Q: What does TASK give for the (100) surface of Ag3BrI2 (Imm2) (11.3 Å film)?
A: The electron affinity is 3.40 eV.